{"formula": "a shorted capacitor of polar (Pca21) Hf0.5Zr0.5O2 (111) between Rh(111) electrodes", "case": "6 cation planes thick, ordered alloy, fcc Rh strained to fit the film, abrupt single-domain model, polarization counted from cubic fluorite, with 1/2 O removed for each outermost cation at its top interface", "xc": "PBEsol with a finer k-mesh on r2SCAN+rVV10 geometries", "remark": "not checked against measurements", "[E(P↑) − E(P↓)]/A [J/m²]": -0.03}
{"formula": "(001)-oriented polar orthorhombic ZrO₂ (space group Pca2_1) between short-circuited (110)-oriented molybdenum electrodes", "case": "8 cation planes thick, bcc Mo strained to fit the film, abrupt single-domain model, polarization counted from cubic fluorite, with 1 O removed for each outermost cation at its top interface", "xc": "PBEsol with a finer k-mesh on r2SCAN+rVV10 geometries", "remark": "not checked against measurements; an energy is sensitive to the k-mesh", "[E(P↑) − E(P↓)]/A [J/m²]": 0.19}